DFT results

Task: estimate the r2SCAN meta-GGA result for Ba3Ir(CN)3 (P6_3/m) (temperature: 600, carriers: holes, doping: 19).
Answer: μh (AMSET, 600 K, second-best axis) 1 cm²/(V s), fraction of hole scattering due to polar phonons in the pure crystal at 600 K 97 %, inverse hole lifetime due to polar phonons in the impurity-free crystal at 600 K 689.7 per ps, hole mobility at p = 10¹⁹ cm⁻³ and 600 K (AMSET) 1 cm²/(V s), AMSET-predicted p-type electrical conductivity at a carrier density of 10¹⁹ cm⁻³ and T = 600 K 2 S/cm and maximum p-type power factor along the best axis at 600 K from AMSET 10.6 μW/(cm K²)

Task: estimate the r2SCAN meta-GGA result for Si3As4 (P-43m) (temperature: 600, carriers: holes, doping: 19).
Answer: μh (AMSET, 600 K, second-best axis) 117 cm²/(V s), fraction of hole scattering due to polar phonons in the pure crystal at 600 K 45 %, inverse hole lifetime due to polar phonons in the impurity-free crystal at 600 K 13.8 per ps, hole mobility at p = 10¹⁹ cm⁻³ and 600 K (AMSET) 74 cm²/(V s), AMSET-predicted p-type electrical conductivity at a carrier density of 10¹⁹ cm⁻³ and T = 600 K 119 S/cm and maximum p-type power factor along the best axis at 600 K from AMSET 125.6 μW/(cm K²)